{"formula": "anatase TiO2", "sg": "I4_1/amd", "case": "Ti-site Zn, charge -2, atom: Ti with 6 O at 1.86 to 2.03 Å, 3.0 Å from the defect", "xc": "r2SCAN meta-GGA", "Bader charge of Ti (ground state) [e]": 2.33, "change in the Bader charge of Ti (from the perfect crystal) [e]": -0.01}
{"formula": "amorphous HfO2 sandwiched between TiN(001) electrodes", "case": "Ti atom (bonded to 1 O at 2.05 Å and 5 N at 2.08 to 2.12 Å; bonded to the added O; 2.1 Å into the electrode from the electrode's outer plane) at O on N's site (in the electrode's outer plane) in a stack", "xc": "r2SCAN meta-GGA", "remark": "one small model of the interface; the stack has a lower, rebuilt form", "Bader charge of Ti (ground state) [e]": 1.86}
{"formula": "(111) face of TiN with a full O adlayer, one-third H-capped, occupying the positions of the missing next N layer", "case": "surface Ti atom (bonded to H and 3 O, and to 2 Cl and Mo of the adsorbate; 0.8 Å above the adsorbate-free surface's top heavy atom) beside intact adsorbed MoCl5, coverage 1.08 per nm²", "xc": "r2SCAN on r2SCAN+rVV10 geometries", "remark": "an idealized termination; may be in another magnetic state; a bond of the surface opens", "Bader charge of Ti (ground state) [e]": 2.17, "local spin moment of Ti (ground state) [μB]": 0.01}
{"formula": "AlP", "sg": "F-43m", "case": "Ti on Al's site at the intrinsic stacking fault on (111), charge +1", "xc": "r2SCAN (VASP)", "Bader charge of Ti (on the site nearest the fault plane) [e]": 1.6, "shortest Ti-P distance (on the site nearest the fault plane) [Å]": 2.399, "displacement of Ti off its site (on the site nearest the fault plane) [Å]": 0.04, "Bader charge of Ti (far from the fault) [e]": 1.6, "shortest Ti-P distance (far from the fault) [Å]": 2.396, "displacement of Ti off its site (far from the fault) [Å]": 0.00}
{"formula": "TiN(001)/a-HfO2/a-SiO2/TiN(001) with 1.7 nm⁻² of excess O", "case": "Ti atom (bonded to 1 O at 1.70 Å and 5 N at 2.13 to 2.47 Å; bonded to the added O; 0.3 Å outside the electrode's outer plane against the amorphous SiO2) at interstitial O (2.0 Å into the amorphous SiO2 from the electrode's outer plane) in a stack", "xc": "r2SCAN meta-GGA", "remark": "one small model of the interface", "Bader charge of Ti (ground state) [e]": 2.06}
{"formula": "Ti atom inserted into amorphous Ti42C17N41", "case": "relaxed from the largest voids, mean over sites", "xc": "r2SCAN meta-GGA", "remark": "a learned potential made the glass", "Bader charge of Ti (at the easiest hop's saddle) [e]": 1.71, "Bader volume of Ti (at the easiest hop's saddle) [Å³]": 9.9, "magnetic moment of Ti (at the easiest hop's saddle) [μB]": 0.1, "distance from Ti to its nearest atom (at the easiest hop's saddle) [Å]": 1.96}
{"formula": "β-Si3N4(0001) (6.0 NH2/nm², 6.0 NH/nm²)", "case": "Ti atom (bonded to 4 I, and to N of the surface) of intact adsorbed TiI4, coverage 0.67 per nm²", "xc": "r2SCAN on r2SCAN+rVV10 geometries", "remark": "a bond of the surface opens", "Bader charge of Ti (ground state) [e]": 1.80}
{"formula": "Ti atom inserted into amorphous Ru37Ta37N26", "case": "relaxed from the largest voids, mean over sites", "xc": "r2SCAN meta-GGA", "remark": "a learned potential made the glass", "Bader charge of Ti (at the easiest hop's saddle) [e]": 1.49, "Bader volume of Ti (at the easiest hop's saddle) [Å³]": 9.2, "magnetic moment of Ti (at the easiest hop's saddle) [μB]": 0.0, "distance from Ti to its nearest atom (at the easiest hop's saddle) [Å]": 2.04}
{"formula": "sandwich of non-crystalline Al2O3 between TiN(001) slabs (oxygen content raised by 5.2 atoms per nm²)", "case": "Ti atom (bonded to 1 H at 1.98 Å and 5 N at 2.02 to 2.17 Å; bonded to the added H; in the electrode's outer plane) at H on O's site (1.8 Å into the amorphous Al2O3 from the electrode's outer plane) in a stack", "xc": "r2SCAN meta-GGA", "remark": "one small model of the interface; the stack has a lower, rebuilt form", "Bader charge of Ti (ground state) [e]": 1.92}
{"formula": "amorphous ZrO2 sandwiched between TiN(001) electrodes", "case": "Ti atom (bonded to 5 N at 2.04 to 2.14 Å; in the electrode's outer plane) in a stack", "xc": "r2SCAN meta-GGA", "remark": "one small model of the interface; the stack has a lower, rebuilt form", "Bader charge of Ti (ground state) [e]": 1.69}
{"formula": "amorphous Al2O3 with 7.2 F atoms/nm²", "case": "Ti atom (bonded to 4 Cl, and to O of the surface) of intact adsorbed TiCl4, coverage 0.90 per nm²", "xc": "r2SCAN on r2SCAN+rVV10 geometries", "remark": "one small patch, and a learned potential made the glass; the surface is metastable, as it has a lower form; partly dissociated, with a bond stretched by over 18%; a bond of the surface opens", "Bader charge of Ti (ground state) [e]": 2.08}
{"formula": "bare C54-TiSi2(001)", "case": "surface Ti atom (bonded to 8 Si, and to Cl of the adsorbate; 0.1 Å above the adsorbate-free surface's top heavy atom) beside reacted ClF3 (split into Cl (on Ti) and 3 × F (on Ti)), coverage 0.64 per nm²", "xc": "r2SCAN on r2SCAN+rVV10 geometries", "remark": "the thin slab distorts; the surface is metastable, as it has a lower form; other products may be lower", "Bader charge of Ti (ground state) [e]": 1.40, "Bader charge of Ti (with the core hole, counting its charge) [e]": 1.00}
{"formula": "Ir", "sg": "Fm-3m", "case": "vacancy-mediated Ti diffusion, on Ir's site, paired with a vacancy of Ir", "xc": "r2SCAN meta-GGA", "Bader charge of Ti (at the transition state) [e]": 1.63, "magnetic moment of Ti (at the transition state) [μB]": 0.0, "relaxation volume (at the transition state) [Å³]": -1.1, "shortest Ti-Ir distance (at the transition state) [Å]": 2.64}
{"formula": "Al3Sc", "sg": "Pm-3m", "case": "vacancy-mediated Ti diffusion, on Al's site, paired with a vacancy of Al", "xc": "r2SCAN meta-GGA", "Bader charge of Ti (in the lowest state) [e]": 0.70, "magnetic moment of Ti (in the lowest state) [μB]": 1.26, "relaxation volume (in the lowest state) [Å³]": 5.1, "shortest Ti-Al distance (in the lowest state) [Å]": 2.84, "shortest Ti-Sc distance (in the lowest state) [Å]": 2.90}
{"formula": "adsorbate-free Rh (111) facet", "case": "Ti atom (in Cl3Ti; bonded to 3 Cl, and to 3 Rh of the surface) of the adsorbed product of the step TiCl4 → TiCl3* + Cl*, coverage 1.01 per nm²", "xc": "r2SCAN on r2SCAN+rVV10 geometries", "remark": "the product may have lower forms", "Bader charge of Ti (ground state) [e]": 1.73, "Bader charge of Ti (with the core hole, counting its charge) [e]": 1.39, "adsorbate's gain of Bader electrons with the core hole (which overstates the charge transfer)": 1.19}
{"formula": "TaC", "sg": "Fm-3m", "case": "diffusion of interstitial Ti", "xc": "r2SCAN meta-GGA", "Bader charge of Ti (in the lowest state) [e]": 1.19, "magnetic moment of Ti (in the lowest state) [μB]": 0.0, "relaxation volume (in the lowest state) [Å³]": 22.6, "shortest Ti-C distance (in the lowest state) [Å]": 1.97, "shortest Ti-Ta distance (in the lowest state) [Å]": 2.38}